First-principles data

The etch step (*Ge)(*GeH)(*Si)Si(OH) + H2O(g) → (*GeH)(*Si)Si(OH)2 + *GeH (H2O breaking the Si-Ge back bond) on Si0.5Ge0.5(100)-(2×1), with one H on each dimer atom (at the Si that starts bonded to O at 1.66, Si at 2.36, Ge at 2.40 and Ge at 2.47 Å, whose 2.40 Å bond breaks, 1.22 nm² cell) was studied in r2SCAN+rVV10 (remark: one random arrangement of the alloy), where its change in the cell's outward dipole (at the transition state, from the surface before the step) equals 0.23 e Å, its Hirshfeld charge of the reacting Ge atom (at the transition state) equals -0.08 e, its Hirshfeld charge of the reacting Si atom (at the transition state) equals 0.27 e, its Hirshfeld charge of the reacting O atom (at the transition state) equals -0.14 e, its Hirshfeld charge of the reacting H atom (at the transition state) equals 0.08 e and its change in the cell's outward dipole (with the products adsorbed, from the surface before the step) equals -0.02 e Å.
Within transition-state theory on r2SCAN-D4//PBE0-D3(BJ), the gas-phase reaction IrI3 + NH3 → IrI2(NH2) + HI (remark: not checked against measurements; the saddle lies below the separated products; a ground state's spin is unsure; the products need a change of spin; the barrier from the reactants' complex may be much higher) is found to have a log10 of the rate per molecule in s⁻¹ under 100 Pa of the co-reactant (200 °C) of -3.3, a log10 of the rate per molecule in s⁻¹ under 100 Pa of the co-reactant (300 °C) of -2.3 and a log10 of the rate per molecule in s⁻¹ under 100 Pa of the co-reactant (400 °C) of -1.5.
Within r2SCAN+rVV10//rev-vdW-DF2, cleavage of hydrogen from surface-bound CH3C(CH2)OH, with CH3C(CH)OH and H both staying adsorbed, on CoSi2(111) terminated by silicon (remark: not checked against measurements) is found to have a reaction energy (each species adsorbed separately) of -0.42 eV.
Within r2SCAN+rVV10, polar orthorhombic (Pca21) HfO2 with Si on 6.25% of the cation sites ((111) film, biaxial strain ε = +1%, one quasi-random cation arrangement in a Hf30Si2O64 cell) (remark: not checked against measurements) is found to have a lattice constant a of 5.304 Å, a lattice constant b of 5.000 Å and a lattice constant c of 5.022 Å.
Within r2SCAN+rVV10 on rescaled rev-vdW-DF2 geometries, Mg in place of one Ru atom in the top plane of the Ru(0001) surface (remark: the same calculation in rev-vdW-DF2 missed its lab check on pure metals) is found to have a substitution energy (Mg taken from solid Mg, Ru returned to solid Ru) of -1.07 eV and a segregation energy (from the like site 4.2 Å deep, negative if this site is favored) of -1.76 eV.
Within B2GP-PLYP-D3(BJ)//ωB97X-D3(BJ), the OAc⁺ (isomerized) + Ga + 2e⁻ channel in electron-impact ionization of gas-phase Ga(OAc) (remark: not checked against measurements) is found to have a thermochemical threshold energy at 0 K of 12.34 eV.
Sb_Sn in tetragonal rutile O2Sn was studied in HSE (remark: a further charge may be stable; this method missed its lab check), where its highest stable charge equals 1 e and its lowest stable charge equals 0.00 e.
Within HSE, isolated copper adatom on an unsupported 2H-MoS2 monolayer is found to have a most stable charge with Fermi level in mid gap of 1 e, a highest stable charge of 1 e and a lowest stable charge of 0.00 e.
Within r2SCAN+rVV10//rev-vdW-DF2, CH3CCH adsorbed on Si-terminated Mo5Si3(110) (remark: the same calculation in rev-vdW-DF2 missed its lab check) is found to have an adsorption energy (negative if bound) of -2.87 eV and a formation energy (against CH4(g) and H2(g)) of 2.44 eV.
dysprosium-doped wurtzite AlN (16.7% of cation sites) (stress-free, Al40Dy8N48 SQS supercell, one configuration) was studied in r2SCAN+rVV10, where its volume per cation site equals 22.86 Å³, its c/a ratio equals 1.578 and its mean internal parameter u equals 0.3859.
Within ωB97M-V//ωB97X-D3(BJ), the gas-phase ion-pair dissociation e⁻ + CHCl2I → CCl2I⁺ + H⁻ + e⁻ (remark: not checked against measurements) is found to have a thermochemical threshold energy at 0 K of 10.93 eV.
the Σ3 (77-5)/(-1 -1 11) asymmetric tilt boundary with a [1-10] tilt axis in diamond-structured Si was studied in GGA-PBEsol (remark: from thin grains and few k-points, so it can be tenths of an eV off; the two grains' band edges are offset, which narrows the gap; a lower structure may exist; may depend on the cell's size), where its calculated band gap equals 0.00 eV.
the aqueous cleavage of the Si-N bond of Si(SiH3)(NH2)2-NHSiH3 (a cluster model of silicon-rich nitride) by HF (3 added explicit waters, c(etchant) = 1 mol/L, associative path instead of the lowest path located) was studied in PBE0-D3(BJ)/SMD//B3LYP-D4 (remark: this method missed its lab check; ωB97M-V's Si-N barriers are far below those from measured etch rates), where its Gibbs energy barrier at 25 °C (largest rise from the reactants or any minimum reached first) equals 75.2 kJ/mol.
a neutral Co atom interacting with a neutral In atom in vacuum (lowest electronic state found, relative to the separated-atom limit) was studied in scalar-relativistic PBE0 (remark: not checked against measurements), where its interaction energy (2.2 Å apart) equals -0.909 eV.
Within HSE06 ΔSCF on r2SCAN geometries, N_i in monoclinic O2Zr (space group #14) (charge -1, on the O site with 3 Zr at 2.05 to 2.16 Å, atom: O with 1 N at 1.49 Å and 3 Zr at 2.21 to 2.28 Å, 1.5 Å from the defect) (remark: such values missed their lab check) is found to have a core-level O 1s binding-energy shift (relative to the same site in the perfect crystal) of 1.41 eV and a core-level O 1s binding-energy shift (relative to the mean over O's sites in the perfect crystal) of 1.16 eV.
Within r2SCAN+rVV10 on rescaled r2SCAN geometries, H_i in Pd (space group #225) (competing low-energy geometry, H–Pd coordination number 6, d(H–nearest ideal Pd site) = 1.96 Å) (remark: not checked against measurements; run without spin, though r2SCAN would give the crystal moments) is found to have a relative energy (above r2SCAN's most stable site, which has H next to 4 Pd; without zero-point energy) of -0.02 eV.
The reaction Ti(NMe2)4 → Ti(NMe2)3* + NMe2* (Ti(NMe2)4 = tetrakis(dimethylamido)titanium) on amorphous HfO2 film surface with an areal OH density of 6.7/nm² (1.19 nm² surface unit cell) was studied in HSE06-D3(BJ)//r2SCAN+rVV10 (remark: r2SCAN+rVV10 missed its lab check on barriers; a lower path may exist; one patch of a glass that a learned potential made), where its transition-state energy (relative to the separated reactants) equals -0.70 eV.
Within r²SCAN, an O atom (bonded to 1 Ga and 3 Zn; 3.88 Å from the defect) at an O vacancy (charge 0; the missing O was bonded to 1 Ga and 3 Zn; nearest metals Ga at 1.4 Å, Zn at 1.7 Å, Zn at 2.0 Å, Zn at 2.2 Å and In at 2.9 Å) in a-In–Ga–Zn–O with cation ratio In:Ga:Zn = 1:1:2 (remark: not checked against measurements; a learned potential made the glass; with the core hole its sign may differ) is found to have an initial-state O 1s binding-energy shift (relative to its element's mean in the defect-free film) of 0.43 eV and an initial-state O 1s binding-energy shift (relative to the same atom without the defect) of 0.10 eV.
Within ωB97M-V//ωB97X-D3(BJ), the gas-phase dissociative electron attachment e⁻ + tmeda → CH3NCH2CH2N(CH3)2⁻ + CH3 (parent molecule: tetramethylethylenediamine) (remark: not checked against measurements) is found to have a thermochemical threshold energy at 0 K of 2.54 eV.
Within rev-vdW-DF2, *C2H6 → *C2H5 + *H over Rh(211) (remark: not checked against measurements) is found to have a reaction energy (each species adsorbed separately) of -0.29 eV.
Within harmonic transition-state theory on optB88-vdW//rev-vdW-DF2, the bimolecular step Ti(N(CH3)2)2Cl2(ad) + AlI3(ad) → Ti(N(CH3)2)2Cl(ad) + AlClI3(ad) on the Al-terminated Al3Ti(110) slab (remark: the same calculation in rev-vdW-DF2 missed its lab check on barriers; the program warned about an electronic state; only an estimate, as no saddle converged; further bonds break past the saddle) is found to have a log10 of the forward rate constant in s⁻¹ (200 °C, per site at unit coverages) of -0.3, a log10 of the forward rate constant in s⁻¹ (300 °C, per site at unit coverages) of 2.2 and a log10 of the forward rate constant in s⁻¹ (400 °C, per site at unit coverages) of 3.9.
monoclinic (P21/c) HfO2 with Gd on 12.5% of the cation sites and compensating vacancies on 3.12% of the O sites (clamped to the polar phase's (001) plane at 0% biaxial strain, in its own lowest orientation, one quasi-random Hf28Gd4O62 cell) was studied in r2SCAN+rVV10, where its mean Born effective charge of Gd equals 3.97 e, its mean Born effective charge of Hf equals 5.08 e and its mean Born effective charge of O equals -2.55 e.
Within r2SCAN with semicore states, an O atom (bonded to 2 Ga and 2 Zn at 1.84 to 2.46 Å) in a-GaZnO (Ga:Zn = 1:1) (quenched structure 1, no defects) (remark: such values missed their lab check; a learned potential made the glass; the sign means little, as η is near 1) is found to have a quadrupole coupling C_Q of ¹⁷O of 2.09 MHz.
The reaction N-H* + TiCl4 → N-TiCl3* + HCl at a full inhibitor layer of acetic acid (bound by AcOH + NH2* → C2H3O2* + NH3; 4.3 per nm²) on amorphous Si3N4 with 4.3 NH2 and 4.3 NH per nm² (1.16 nm² cell, gas at 10 Pa) was studied in transition-state theory on HSE06-D3(BJ)//r2SCAN+rVV10 (remark: not checked against measurements; its edge-sharing tetrahedra may be unusually reactive; one patch of a glass that a learned potential made; the slab has a lower form; with estimated vibrations), where its Arrhenius activation energy of the reaction from the adsorbed state (250 °C) equals 1.36 eV, its log10 of the rate constant of the reaction from the adsorbed state in s⁻¹ (250 °C) equals 0.0, its log10 of the reverse rate constant in s⁻¹ (250 °C) equals 8.5 and its log10 of the reaction probability per collision (250 °C) equals -6.3.
Within r2SCAN+rVV10, orthorhombic antipolar ZrO2 (space group No. 61, Pbca) containing gadolinium on 6.25% of its cation sites and charge-balancing oxygen vacancies on 1.56% of its O sites (Zr30Gd2O63 SQS supercell, one configuration, matched to the polar phase's (001) plane at 0% biaxial strain, own lowest-energy orientation) is found to have a mean Bader charge of Gd of 2.19 e, a mean Bader charge of Zr of 2.69 e and a mean Bader charge of O of -1.35 e.
Within transition-state theory on rev-vdW-DF2//r2SCAN+rVV10, the reaction [C4H9O3P]H* + MoCl5 → [C4H9O3P]MoCl4* + HCl at a full inhibitor layer of butylphosphonic acid (bound by BuPO3H2 + OH* → PC4H10O3* + H2O; 5.4 per nm²) on amorphous Al2O3 film surface with an areal OH density of 7.2/nm² (cell footprint 1.11 nm², gas pressure set to 10 Pa) (remark: not checked against measurements; a chelated product may be lower; from a constrained structure, not a true saddle; one patch of a glass that a learned potential made; the reference layer relaxed to a lower form; the slab has a lower form; the true top may be higher; with estimated vibrations) is found to have a log10 of the net rate per site in s⁻¹, ignoring competing reactions (250 °C) of -14.8, a log10 of the net rate per site in s⁻¹, ignoring competing reactions (400 °C) of -12.0 and a log10 of the net rate per site in s⁻¹, ignoring competing reactions (550 °C) of -10.2.
the gas-phase reaction Si(CH3)3(N(C(CH3)(NCH(CH3)2))(CH(CH3)2)) → Si(CH3)3(N(C(CH3)(NH))(CH(CH3)2)) + CH3CHCH2 was studied in optB88-vdW//PBE0-D3(BJ) (remark: not checked against measurements; a species has a lower, rearranged form), where its reaction enthalpy at 298 K equals 72.9 kJ/mol.
An O atom (bonded to H and C) of intact adsorbed tBuCOOH on pristine Cu(111) (surface coverage 1.14 nm⁻²) was studied in PBEsol ΔSCF on r2SCAN+rVV10 geometries (remark: its lab check passed, but had no case like this), where its core-level O 1s binding energy (from the Fermi level, calibrated to one measured line) equals 533.42 eV.
Within r2SCAN+rVV10, the reaction CH3(g) + H* → CH4(g) (abstraction by a radical) at a surface Si atom on H-covered 3C-SiC(001)-2×1 (surface cell area 1.52 nm²) is found to have a C-H distance at the transition state (a bond that the reaction forms) of 1.70 Å, a Si-H distance at the transition state (a bond that the reaction breaks) of 1.58 Å and a lower bound on the transition state's imaginary frequency of 586 cm-1.
Within harmonic transition-state theory on RPBE//rev-vdW-DF2, cleavage of iodine from surface-bound SiBrI3, with SiBrI2 and I both staying adsorbed, on TaSi2(10-12) terminated by silicon is found to have a log10 of the reaction probability per collision from the gas (300 °C) of -10.1.
rutile-phase TiO2 containing 2 Ga in place of Ti and 2 Cl in place of O per 8 formula units (lowest-energy configuration found, relaxed to zero stress, space group Cm, parent rutile axes with a ≤ b) was studied in LDA (remark: not checked against measurements; undoped rutile TiO2 comes out much too soft; includes local shifts around the defects), where its mean polar displacement of Ti along a equals 0.068 Å, its mean polar displacement of Ti along b equals 0.068 Å and its mean polar displacement of Ti along c equals 0.051 Å.
An isolated [010] nanowire with a diameter of 0.85 nm, made of SiTi (space group #62) (modeled as a periodic Ti7Si7 cell of 14 atoms) was studied in RPBE on rescaled r2SCAN geometries (remark: this method missed its lab check on elements' work functions), where its work function equals 3.73 eV.